Calculated properties

Crystal & Symmetry & System & experimental value & Theory & Remark & Result \\
\hline
Sr2CaSnO & P4/mmm & - & - & BLYP & - & theoretical VBM–CBM gap 0.00 eV \\
Zr2CoPtCu2Sn2 & P-4m2 & - & - & PBEsol & - & lowest ω$_{opt}$(Γ) (< 0 if imaginary) 25.08 cm-1 \\
cubic Bi1 In2 Sb1 Zr12 & Fm$\bar{3}$, no. 202 & - & - & PET-MAD-S 1.6 (machine-learned potential) & - & formation energy per atom -0.37 eV/atom \\
tetragonal Ga4 Hg1 In1 Se8 & P$\bar{4}$2m, no. 111 & - & - & PBEsol & doubtful & unit-cell edge length c 11.55 angstrom \\
MoReS4 & P21/m & at 8 GPa & - & r2SCAN+D3(BJ) & - & mean atomic volume 16.2 Å³/atom \\
rhombohedral Nb1 Ni2 Sn2 Y1 & R3m, no. 160 & - & - & r²SCAN & - & m$_e$* 0.52 m0 \\
SbSe2 & C2/m & +2% biaxial strain in the (001) plane, other dimensions held & - & LDA & - & theoretical minimum vertical band gap 0.641 eV \\
orthorhombic Cr1 P1 Ru1 & Pnma, no. 62 & at a pressure of 7.5 GPa & - & HSE06 & - & net spin moment 0.00 μB/atom \\
LuCuO2 & R-3m & - & - & MACE-MPA-0 (machine-learned potential) & - & elastic constant C$_{44}$ 21.39 GPa; VRH Poisson's ratio 0.352 \\
Ni6Al5Pb & Cmmm & - & - & WC & - & density of states within about 0.4 eV of the Fermi energy 0.415 states/eV per atom \\
rhombohedral Se2 Zr1 & R$\bar{3}$m, no. 166 & - & Se2 Zr1 (P-3m1): density 5.47 g/cm³ & r2SCAN+D3(BJ) & - & ρ 5.261 g cm⁻³; ⟨d$_{NN}$⟩ 2.690 angstrom; lattice constant a 3.789 angstrom; unit-cell edge length c 18.98 angstrom; mean Se-site bond distance (CN = 3) 2.690 angstrom \\
cubic Ca1 Na1 P1 & F$\bar{4}$3m, no. 216 & - & - & LDA & - & lowest ω$_{opt}$(Γ) (< 0 if imaginary) 206.9 cm-1; average high-frequency dielectric constant 6.128; orientationally averaged refractive index in the long-wavelength limit 2.475; birefringence (n$_e$ − n$_o$) 0.000 \\
monoclinic ordered Y$_3$Sc$_{0.5}$Al$_{0.5}$N$_4$ & P2/m, no. 10 & - & - & HSE06 & - & theoretical minimum vertical band gap 1.187 eV; median of the energy distribution of optical transitions 6.826 eV \\
hexagonal Hf1 Pd1 Sb1 & P$\bar{6}$2m, no. 189 & - & - & PBEsol & - & theoretical VBM–CBM gap 0.00 eV \\
tetragonal Co2 Ni1 W1 & P4/mmm, no. 123 & +1.2% uniaxial strain parallel to [001] & - & SevenNet-0 (machine-learned potential) & - & strain energy 0.867 meV per atom; stress along the uniaxial loading direction (positive for tension) 1.967 GPa \\
tetragonal Fe1 O6 Pb2 Ta1 & I4/m, no. 87 & - & - & PBEsol+SOC & not the ground state & net spin moment 0.50 μB/atom \\
V6WCr & P4/mmm & - & - & r²SCAN & - & mean atomic volume 13.3 Å³/atom \\
hexagonal S2 Se2 Ti1 V1 & P$\bar{6}$m2, no. 187 & - & - & HSE06 & - & density of states within about 0.2 eV of the Fermi energy 0.109 states/eV per atom; spin polarization P close to the Fermi level 46.29 %; largest on-site spin moment 1.257 μ_B \\
orthorhombic Co1 Fe14 Ga1 & Cmmm, no. 65 & - & - & WC & - & net spin moment 2.01 μB/atom \\
tetragonal Fe2 Si2 U1 & I4/mmm, no. 139 & - & - & TM & - & density of states within about 0.2 eV of the Fermi energy 0.765 states/eV per atom; spin polarization P close to the Fermi level 33.03 %; largest on-site spin moment 1.601 μ_B \\
Ti2NbCu6 & P6/mmm & - & - & optB88-vdW & - & mean atomic volume 13.3 Å³/atom \\
orthorhombic Cu14 Mo1 V1 & Imm2, no. 44 & keeping the VMoNi$_{14}$ lattice & - & r²SCAN & - & net spin moment 0.14 μB/atom \\
trigonal ordered Rb$_{0.5}$K$_{0.5}$PbSb & P3m1, no. 156 & - & - & MGGAC & - & theoretical VBM–CBM gap 0.75 eV \\
orthorhombic ordered AlP$_{0.875}$As$_{0.125}$ & Fmm2, no. 42 & - & - & GW (G0W0 from r2SCAN) & - & theoretical VBM–CBM gap 2.36 eV \\
CaWO3 & Imma & - & - & r²SCAN & - & density of states within about 0.4 eV of the Fermi energy 0.437 states/eV per atom \\
rhombohedral Sb3 Sn1 & R$\bar{3}$m, no. 166 & - & - & HSEsol & - & theoretical VBM–CBM gap 0.00 eV \\
cubic Au1 Ni1 Sn1 & F$\bar{4}$3m, no. 216 & - & - & AM05 & - & formation energy per atom 0.12 eV/atom \\
orthorhombic ordered Ba$_{0.5}$Ca$_{0.5}$Ag$_2$GeS$_4$ & P222, no. 16 & - & - & HSE06 & - & ρ 4.587 g cm⁻³; ⟨d$_{NN}$⟩ 2.407 angstrom; lattice constant a 6.799 angstrom; unit-cell edge length b 6.981 angstrom; unit-cell edge length c 7.708 angstrom; mean Ba-site bond distance (CN = 8) 3.315 angstrom \\
rhombohedral W1 Zr6 & R$\bar{3}$, no. 148 & - & - & PET-OMat-S (machine-learned potential) & - & formation energy per atom 0.09 eV/atom \\
orthorhombic Al1 Nb1 O4 & Cmcm, no. 63 & - & - & DD-RSH-CAM & - & theoretical VBM–CBM gap 6.69 eV \\
Ti2SnN & P63/mmc & +2% biaxial strain in the (0001) plane & - & r²SCAN & - & mean atomic volume 14.9 Å³/atom \\
hexagonal Mn1 S2 & P6$_3$mc, no. 186 & - & - & HSE06 & - & net spin moment 1.00 μB/atom \\